First-principles data

We ran r²SCAN on NiAs-type IrSn (non-spin-polarized) and found that its E_form is -0.25 eV atom⁻¹.
When H₅NSi (space group Cmc2₁) is calculated with HSE, the calculated E_gap is 5.89 eV.
We ran r²SCAN on OSb₂SrTi₂ (space group P4/mmm) and found that its atomic volume is 22.2 Å³ per atom.
We ran r2SCAN+U on CrLi₂O₃ (space group P2₁/m) and found that its density is 3.19 g/cm^3 and its energy relative to the most stable decomposition products is 16 meV per atom.
When AsCuLi₂O₄ (space group Pc) is calculated with r²SCAN, the E_form is -1.62 eV atom⁻¹.
We ran r²SCAN on BaLaMnFeO6 (space group I-4) (remark: the magnetic order is undecided) and found that its highest magnetic moment on any atom is 3.79 μB, its saturation magnetic polarisation Js is 0.78 T and its energy advantage of parallel spin alignment over the best alternative arrangement is 1 meV per magnetic atom.
When Li₂O₇SrTa₂ (space group I4/mmm) is calculated with r2SCAN+rVV10, the bulk modulus B0 is 121 GPa.
We ran HSE on As₄La₂Ni₃ (space group P4̄m2) and found that its calculated E_gap is 0.00 eV.
We ran r2SCAN+D4 on PoSb₂Te₂ (space group R3̄m) and found that its total magnetic moment per atom is 0.00 μB/atom.
When Ba₂GaNSn (space group P2₁/m) is calculated with r2SCAN+rVV10, the density is 5.46 g/cm^3, the energy relative to the most stable decomposition products is -8 meV per atom, the cohesive energy is 3.95 eV atom⁻¹ and the electronic DOS g(EF) is 0.07 per eV per atom.
We ran r²SCAN on AsRuV (space group P4/nmm) and found that its atomic volume is 14.9 Å³ per atom.
When Cs2S2 (space group Pa-3) is calculated with r2SCAN+rVV10, the total magnetic moment per atom is 0.00 μB/atom.
We ran r2SCAN linear response, Monte Carlo on NbO₆V₂ (space group P4₂/mnm) (transition: Curie) and found that its linear-response Curie temperature TC is 370 K.
We ran GGA-PBE on Hf3B2N2 (space group R-3m) and found that its E_form is -1.36 eV atom⁻¹.
When Rb3CrI5F (space group Pm) is calculated with r2SCAN+rVV10, the total magnetic moment per atom is 0.00 μB/atom.
We ran r²SCAN on BaO₆Pa₂ (space group P3̄m1) and found that its atomic volume is 14.8 Å³ per atom.
When GeO₆SrTe (space group P312) is calculated with r²SCAN, the bulk modulus B0 is 112 GPa.
We ran GGA-PBE on Hf2FeCoSb2 (space group I-42d) and found that its density is 10.46 g/cm^3, its energy relative to the most stable decomposition products is -115 meV per atom, its cohesive energy is 5.21 eV atom⁻¹ and its electronic DOS g(EF) is 0.55 per eV per atom.
We ran r2SCAN+rVV10 on FFeNiO₂ (space group Pnma) and found that its E_form is -1.69 eV atom⁻¹.
We ran LDA against the same structure on TbRhBi (space group P63mc) (compare: structure) and found that its relative energy ΔE_LDA with respect to the trial's reported lower-energy structure is 56 meV per atom.
We ran r²SCAN on Sr2FeRuO6 (space group P-1) and found that its highest magnetic moment on any atom is 3.77 μB and its saturation magnetic polarisation Js is 0.00 T.
When Gd₂O₁₃Th₅ (space group P1) is calculated with r2SCAN, quasi-harmonic to first order, the r2SCAN-calculated average linear thermal expansivity at T = 300 K is 8.5 ppm/°C, the r²SCAN mean coefficient of linear thermal expansion (CLTE) between 300 and 1000 K is 9.4 ppm/°C and the mode-averaged Grüneisen parameter at 300 K calculated with the r²SCAN functional is 1.89.
We ran r²SCAN on CMoTa (space group P3m1) (non-spin-polarized) and found that its density is 12.18 g/cm^3, its cohesive energy is 7.48 eV atom⁻¹ and its electronic DOS g(EF) is 0.34 per eV per atom.
We ran r2SCAN+U on F₁₅V₃Zr₂ (space group P2/m) and found that its atomic volume is 17.1 Å³ per atom.
When B₂LuMn (space group Pnma) (double counting: fixed, kelvin: 600) is calculated with PBEsol+DMFT at 600 K with a fixed double counting, the minimum of the magnetic-ion character at the VBM and at the CBM (DMFT, 0 if gapless or if the gap is set by a wide band) is 0.0 % and the DMFT average long-lived local moment per Mn atom is 1.0 μB.
We ran HSE06+D3 on AgFO₂Ti (space group I2₁2₁2₁) and found that its atomic volume is 11.3 Å³ per atom.
When Be₂La₂O₇Ti (space group P4̄2₁m) is calculated with r²SCAN, the E_form is -3.42 eV atom⁻¹.
When F₆KMoPd (space group P4/nmm) is calculated with r2SCAN+U, the total magnetic moment per atom is 0.00 μB/atom.
When Cl₂S₄VW₂ (space group P3̄m1) is calculated with r2SCAN+rVV10, the E_form is -1.16 eV atom⁻¹.
We ran r2SCAN+rVV10 on As₃Mg₆Se₇Zr₄ (space group P3̄m1) and found that its E_form is -1.40 eV atom⁻¹.
We ran HSE on BiInO3 (space group Pna21) and found that its calculated smallest valence-to-conduction band separation at the same k-point is 4.27 eV.
When Cs2MgF4 (space group I4/mmm) is calculated with HSE, the E_form is -3.17 eV atom⁻¹.